DFT results

According to DFT (r2SCAN), LaAgIn3 [I4mm] has an unscreened Drude plasma energy of 3.63 eV, a lowest bare plasma energy over all polarisations of 2.14 eV, a lowest bulk plasmon energy of 11.46 eV, a plasmonic quality factor −ε$_1$/ε$_2$ at 633 nm of 0.13, a fraction of incident sunlight absorbed by an opaque specimen of 39 % and a VLT (10 nm film) of 19 %.
At the DFT (r2SCAN) level, Zn$_2$AuLaGe [Imm2, orthorhombic] shows an unscreened Drude plasma energy of 4.90 eV, a lowest bare plasma energy over all polarisations of 4.69 eV, a lowest bulk plasmon energy of 13.08 eV, a fraction of incident sunlight absorbed by an opaque specimen of 44 %, a VLT (10 nm film) of 24 % and a hyperbolic bandwidth of 0.00 eV.
According to DFT (r2SCAN), Au$_2$Pd$_7$La$_3$ [R$\bar{3}$m, rhombohedral] has an unscreened Drude plasma energy of 2.65 eV, a lowest bare plasma energy over all polarisations of 2.17 eV, a lowest bulk plasmon energy of 8.84 eV, a fraction of incident sunlight absorbed by an opaque specimen of 42 %, a VLT (10 nm film) of 23 % and a hyperbolic bandwidth of 0.00 eV.
At the DFT (r2SCAN) level, BaAu6Al [R-3m] shows an unscreened Drude plasma energy of 4.39 eV, a lowest bare plasma energy over all polarisations of 2.28 eV, a plasmonic quality factor −ε$_1$/ε$_2$ at 633 nm of 0.22, a fraction of incident sunlight absorbed by an opaque specimen of 38 %, a VLT (10 nm film) of 26 % and a hyperbolic bandwidth of 0.00 eV.
At the DFT (r2SCAN) level, AlZn$_2$Y [Cmcm, orthorhombic] shows an unscreened Drude plasma energy of 4.59 eV, a lowest bare plasma energy over all polarisations of 4.46 eV, a lowest bulk plasmon energy of 13.32 eV, a plasmonic quality factor −ε$_1$/ε$_2$ at 633 nm of 0.19, a fraction of incident sunlight absorbed by an opaque specimen of 39 % and a VLT (10 nm film) of 32 %.
According to r2SCAN+rVV10, Ca2Os2I [P63/mmc] has an unscreened Drude plasma energy of 2.25 eV, a lowest bare plasma energy over all polarisations of 0.12 eV, a lowest bulk plasmon energy of 14.59 eV, a fraction of incident sunlight absorbed by an opaque specimen of 61 %, a VLT (10 nm film) of 57 % and a hyperbolic bandwidth of 0.00 eV.
According to DFT (r2SCAN), Zn$_{17}$Ba$_2$ [R$\bar{3}$m, rhombohedral] has an unscreened Drude plasma energy of 3.77 eV, a lowest bulk plasmon energy of 11.26 eV, a plasmonic quality factor −ε$_1$/ε$_2$ at 633 nm of 0.47, a fraction of incident sunlight absorbed by an opaque specimen of 28 %, a VLT (10 nm film) of 13 % and a hyperbolic bandwidth of 0.00 eV.
According to r2SCAN+rVV10, BiAu$_2$BaSb [P2$_1$/m, monoclinic] has an unscreened Drude plasma energy of 3.77 eV, a lowest bare plasma energy over all polarisations of 2.23 eV, a lowest bulk plasmon energy of 10.93 eV, a fraction of incident sunlight absorbed by an opaque specimen of 46 %, a VLT (10 nm film) of 29 % and a hyperbolic bandwidth of 0.00 eV.
According to DFT (r2SCAN), InZn$_3$Pt$_4$ [I4/mmm, tetragonal] has an unscreened Drude plasma energy of 7.13 eV, a lowest bare plasma energy over all polarisations of 6.30 eV, a lowest bulk plasmon energy of 14.21 eV, a plasmonic quality factor −ε$_1$/ε$_2$ at 633 nm of 0.39, a fraction of incident sunlight absorbed by an opaque specimen of 36 % and a VLT (10 nm film) of 35 %.
According to DFT (r2SCAN), ZnCo$_2$Ti$_2$ [P4/mbm, tetragonal] has an unscreened Drude plasma energy of 2.88 eV, a lowest bare plasma energy over all polarisations of 2.83 eV, a lowest bulk plasmon energy of 14.86 eV, a fraction of incident sunlight absorbed by an opaque specimen of 42 %, a VLT (10 nm film) of 18 % and a hyperbolic bandwidth of 0.00 eV.
At the DFT (r2SCAN) level, Sn$_6$In$_2$Sr [Cmmm, orthorhombic] shows an unscreened Drude plasma energy of 5.60 eV, a lowest bare plasma energy over all polarisations of 4.54 eV, a lowest bulk plasmon energy of 12.33 eV, a plasmonic quality factor −ε$_1$/ε$_2$ at 633 nm of 1.0, a fraction of incident sunlight absorbed by an opaque specimen of 20 % and a VLT (10 nm film) of 15 %.
At the DFT (r2SCAN) level, Fe$_4$HfB$_2$ [P4$_2$/mnm, tetragonal] shows an unscreened Drude plasma energy of 3.82 eV, a lowest bare plasma energy over all polarisations of 3.71 eV, a lowest bulk plasmon energy of 20.36 eV, a plasmonic quality factor −ε$_1$/ε$_2$ at 633 nm of 0.15, a fraction of incident sunlight absorbed by an opaque specimen of 40 % and a VLT (10 nm film) of 23 %.
At the DFT (r2SCAN) level, Al$_4$GaAg$_8$ [Amm2, orthorhombic] shows an unscreened Drude plasma energy of 5.85 eV, a lowest bare plasma energy over all polarisations of 4.62 eV, a lowest bulk plasmon energy of 10.25 eV, a plasmonic quality factor −ε$_1$/ε$_2$ at 633 nm of 0.61, a fraction of incident sunlight absorbed by an opaque specimen of 25 % and a VLT (10 nm film) of 22 %.
According to DFT (r2SCAN), CaPdAl3 [I4mm] has an unscreened Drude plasma energy of 6.03 eV, a lowest bare plasma energy over all polarisations of 5.94 eV, a lowest bulk plasmon energy of 13.30 eV, a plasmonic quality factor −ε$_1$/ε$_2$ at 633 nm of 0.82, a fraction of incident sunlight absorbed by an opaque specimen of 32 % and a VLT (10 nm film) of 34 %.
At the DFT (r2SCAN) level, Al$_2$Zn$_{10}$La [Fmmm, orthorhombic] shows an unscreened Drude plasma energy of 5.00 eV, a lowest bare plasma energy over all polarisations of 4.52 eV, a lowest bulk plasmon energy of 12.87 eV, a plasmonic quality factor −ε$_1$/ε$_2$ at 633 nm of 0.41, a fraction of incident sunlight absorbed by an opaque specimen of 29 % and a VLT (10 nm film) of 9 %.
At the r2SCAN+rVV10 level, Ba2Y2Bi2S [I4/mmm] shows an unscreened Drude plasma energy of 2.42 eV, a lowest bare plasma energy over all polarisations of 1.77 eV, a lowest bulk plasmon energy of 10.54 eV, a fraction of incident sunlight absorbed by an opaque specimen of 63 %, a VLT (10 nm film) of 42 % and a hyperbolic bandwidth of 0.00 eV.